Calculated properties

At the rSCAN level, hafnium zirconium molybdenum nitride (HfZr2MoN4) in Pmm2, #25 shows a density of electronic states g(E) within roughly 0.2 eV on either side of the Fermi level of 0.355 states/eV per atom.

At the PBE level, CuPt-ordered InAlP2 in R3m (+2.25% uniaxial strain along [11-20]) shows a unit-cell edge length a of 4.049 angstrom, a unit cell dimension c of 19.80 angstrom, a mass per unit volume of 3.558 g/cc, a nearest-neighbor distance averaged over all atoms of 2.429 angstrom, a shortest In–neighbor distance in the first coordination shell of 2.531 angstrom and a longest center-to-vertex distance in the In coordination polyhedron of 2.583 angstrom.

At the PBEsol level, Sn2Si5Ge7 in Imm2, #44 (Imm2-ordered, unlike-pair fraction 48%) shows a ΔH_f of 0.04 eV/atom.

According to PET-OMat-S (machine-learned potential), SnGeC12 in R3m, #160 has a C11 of 544.1 GPa, a C12 of 125.7 GPa, a C13 of 39.46 GPa, a C33 of 193.3 GPa and a C44 of -248.8 GPa.

According to PBE+D3(BJ), scandium silver bromide (ScAgBr4) in P2/m, #10 has a mean atomic volume of 28.2 A^3/atom.

According to MACE-MPA-0 (machine-learned potential), CSi7 in Amm2 (+2.4% biaxial strain in the (100) plane) has a strain energy E_s of 10.61 meV/atom and a ⟨σ_∥⟩ (tension positive) of 3.843 GPa.

At the PBE+D3(BJ) level, vanadium tin selenide (VSnSe4) in P2/m, #10 (+3.6% axial strain in the [001] direction) shows a mean atomic volume of 22.6 A^3/atom.

At the PBE level, CuInSn in I4mm (remark: doubtful) shows a Fermi velocity averaged over the Fermi surface of 10.30 10⁵ m/s.